K5NpS6 in C2/m, No. 12; r2SCAN+rVV10; mh at 9° to [001] 2.8 m₀; mh at 9° to the (100) plane normal 4.8 m₀; hole effective mass along the b axis 16 m₀
wurtzite CdSe in P6_3mc, No. 186; r2SCAN+rVV10; hole effective mass in the ab plane 1.0 m₀; c-axis hole mass mh,c 1.3 m₀ [observed: hole mass = 0.45 m_e (in the basal plane), hole mass = 1.1 m_e (hexagonal (C6v), single crystal, along c, A band)]
In2GeSe in I-42d; r2SCAN+rVV10; hole effective mass in the ab plane 0.57 m₀; c-axis hole mass mh,c 0.74 m₀
Sr3ZnCoO6 in C2/c, No. 15; r2SCAN+U; mh at 29° to the (100) plane normal 1.4 m₀; mh at 29° to [001] 5.5 m₀; hole effective mass along the b axis 7.6 m₀
Cs2HfBrCl5 in I4mm, No. 107; r2SCAN+rVV10; hole effective mass in the ab plane 2.6 m₀; c-axis hole mass mh,c 1.2 m₀
KGaThBr6 in P-31c; r2SCAN+rVV10; hole effective mass in the ab plane 20 m₀
C4H14Br4N2Pd in P21/c; r2SCAN+rVV10; c-axis hole mass mh,c 0.63 m₀; hole effective mass along the b axis 0.72 m₀; hole effective mass perpendicular to the bc plane 26 m₀
K2SrThTe4 in P2/m, No. 10; r2SCAN+rVV10; hole effective mass along the b axis 0.36 m₀; mh* (7° from a) 1.2 m₀; hole effective mass at 7° from the normal to the ab plane 2.9 m₀
HgGa4As4Se in R3m, No. 160; r2SCAN+rVV10; hole effective mass in the ab plane 0.33 m₀; c-axis hole mass mh,c 1.4 m₀
CuZn2(AsO4)2 in P-1; DFT (r2SCAN); mh* (18° from a) 3.7 m₀; hole effective mass at 30° from the normal to the ab plane 12 m₀; effective mass of holes at 39° to the b-axis 20 m₀
Rb2HoBiSe4 in P2/m, No. 10; r2SCAN+rVV10; a-axis hole effective mass 0.37 m₀; hole effective mass along the b axis 2.0 m₀; effective mass of holes along c* 5.2 m₀
SrBe2AsP in I4mm, No. 107; DFT (r2SCAN); hole effective mass in the ab plane 0.27 m₀; c-axis hole mass mh,c 1.7 m₀
NiC4O4·6H2O in P2_1/c, No. 14; r2SCAN+U+rVV10; [101] hole mass 1.2 m₀; mh at 25° to [001] 9.3 m₀
Li2CaMnI6 in R3, No. 146; r2SCAN+U+rVV10; hole effective mass in the ab plane 2.9 m₀; c-axis hole mass mh,c 5.9 m₀
C17H15N3S2 in P-1, No. 2; r2SCAN+rVV10; hole effective mass along a direction 29° from [10−1] 19 m₀; effective hole mass at 17 degrees from the direction perpendicular to the a–c plane 37 m₀
Sr2HoSbO6 in P2_1/c, No. 14; DFT (r2SCAN); mh at 3° to [001] 6.3 m₀; mh at 3° to the (100) plane normal 7.4 m₀; hole effective mass along the b axis 7.6 m₀
SrIn2S4 in Fddd, No. 70; r2SCAN+rVV10; hole effective mass along the b axis 0.61 m₀; a-axis hole effective mass 2.3 m₀; c-axis hole mass mh,c 2.6 m₀
NaCaCrCl6 in P-31c, No. 163; r2SCAN+U+rVV10; hole effective mass in the ab plane 8.8 m₀; c-axis hole mass mh,c 4.4 m₀
portlandite (Ca(OH)2); r2SCAN+rVV10; hole effective mass in the ab plane 1.6 m₀; c-axis hole mass mh,c 3.7 m₀
SrZn(SO4)2 in R-3, No. 148; DFT (r2SCAN); hole effective mass in the ab plane 2.9 m₀; c-axis hole mass mh,c 39 m₀
C15H19NO4 in P-1, No. 2; r2SCAN+rVV10; hole effective mass along the b axis 2.2 m₀
Sr5N2Se2 in C2/m, No. 12; r2SCAN+rVV10; hole effective mass along the b axis 1.1 m₀; mh at 12° to the (100) plane normal 2.0 m₀; mh at 12° to [001] 4.3 m₀
SrAl12O19 in P6_3mc, No. 186; DFT (r2SCAN); hole effective mass in the ab plane 1.2 m₀
BaSbS2F in P4/nmm, No. 129; DFT (r2SCAN); hole effective mass in the ab plane 0.096 m₀; c-axis hole mass mh,c 21 m₀
KGaSn2F8 in P-1, No. 2; DFT (r2SCAN); mh at 6° to [001] 1.0 m₀; effective hole mass at 12 degrees from the direction perpendicular to the a–c plane 2.6 m₀; mh at 11° to the (100) plane normal 5.7 m₀
ErCo(CN)6 in P63/mmc; DFT (r2SCAN); hole effective mass in the ab plane 9.2 m₀; c-axis hole mass mh,c 2.2 m₀
SrAg2CuCl6 in P1; r2SCAN+rVV10; mh at 8° to [001] 3.5 m₀; mh* (9° from a) 7.0 m₀; effective hole mass at 6 degrees from the direction perpendicular to the a–c plane 38 m₀
Pb3AlF9·H2O in P-1, No. 2; DFT (r2SCAN); mh* (23° from a) 13 m₀; hole effective mass along a direction 11° from [01−1] 33 m₀
C4H5N5O4 in Pc, No. 7; r2SCAN+rVV10; hole effective mass perpendicular to the bc plane 1.9 m₀; hole effective mass along the b axis 2.9 m₀; c-axis hole mass mh,c 5.9 m₀
K5NpO4(O2)2 in I-4, No. 82; DFT (r2SCAN); hole effective mass in the ab plane 25 m₀; c-axis hole mass mh,c 18 m₀
SrPbZn2F8 in I-4; DFT (r2SCAN); hole effective mass in the ab plane 8.0 m₀; c-axis hole mass mh,c 2.2 m₀
C17H17ClIN3O in Cc, No. 9; r2SCAN+rVV10; hole effective mass at 2° from the normal to the ab plane 23 m₀; mh* (2° from a) 46 m₀